## TiSi₂ in Cmcm, random distribution of interstitial oxygen, 12.1 per 100 lattice sites
GGA-PBEsol results
remark: a cell changed shape, which a film might not allow
mass density: 3.96 g/cm3
relative volume difference from the pristine crystal with the same number of sites (uncertain by 0.5 percentage points or more): 10.1 %

## gaseous SnMe2(SiH3), name: dimethyl(silyl)tin
ωB97M-V//ωB97X-D3(BJ) results
Sn 5p character of the orbital vacated on vertical ionization: 66 %
Sn 5s character of the orbital vacated on vertical ionization: 11 %
H 1s character of the orbital vacated on vertical ionization: 8 %
C 2p character of the orbital vacated on vertical ionization: 6 %
Si 3p character of the orbital vacated on vertical ionization: 4 %
RMS radius of the orbital vacated by vertical ionization: 2.0 Å

## surface reaction CH₃C(O)₂CHC(CH₂)O_ads → CH₃C(O)₂CHC(CH)O_ads + H_ads on single-crystal Ru(101̄1)
rev-vdW-DF2 results
breaking C-H bond distance at the TS: 1.61 Å
modulus of the imaginary harmonic frequency of the transition structure on a rigid slab: 885 cm-1
net Bader charge of the adsorbate at the transition state: -1.77 e
E_ZPE(TS) − E_ZPE(IS): -0.19 eV

## gas-phase dissociative ionization e⁻ + (SiMe2O)3 → C5H15O3Si3 (SMILES C[Si]1O[Si](C)(C)O[Si](C)(C)O1) + CH3⁺ + 2 e⁻, parent molecule: hexamethylcyclotrisiloxane
PBE0-D3(BJ)//ωB97X-D3(BJ) results
remark: not checked against measurements
reaction threshold energy from thermochemistry at 0 K: 13.95 eV

## SiI₂ adspecies on the Si termination of tetragonal MoSi₂(112)
rev-vdW-DF2 results
remark: this method missed its lab check; a pose with a barely broken bond is lower; some starts fell apart, so it may be short-lived
adsorption energy ΔE_ads (exothermic negative): -2.40 eV
formation energy taking HI(g), SiH₄(g) and H₂(g) as reference states: -2.49 eV

## C in Fd-3m, As on C's site, charge 0, spin 1/2, about C3v symmetry, nucleus: C with 4 C at 1.54 Å, 4.64 Å from the atom with the most spin, mean of 3 alike
r2SCAN on HSE06 geometries results
remark: the cell is far too small for this state
net spin within the atom's Voronoi cell: 0.006 electrons

## tetragonal (P42/nmc) Hf0.5Zr0.5O2 with Pb on 6.25% of the cation sites and compensating vacancies on 3.12% of the O sites, stress-free, one quasi-random Hf15Zr15Pb2O62 cell
HSE results
remark: the same calculation in r2SCAN+rVV10 missed its lab check; the tetragonal cell is distorted, and is tetragonal only on average
mean static k value at fixed strain: 29.2
lowest eigenvalue of the clamped static dielectric tensor: 25.6
intermediate principal static dielectric constant at constant strain: 28.8
highest principal static relative permittivity at constant strain: 33.4

## gaseous ZnHEt, name: ethylhydridozinc
binary-encounter-Bethe (BEB) theory on Hartree-Fock orbitals with an ωB97M-V threshold results
remark: not checked against measurements
Maxwellian EII rate coefficient at kT_e = 2 eV: 2.5e-16 m³/s
Maxwellian EII rate coefficient at kT_e = 3 eV: 2e-15 m³/s
Maxwellian EII rate coefficient at kT_e = 5 eV: 1.2e-14 m³/s
Maxwellian EII rate coefficient at kT_e = 10 eV: 6.3e-14 m³/s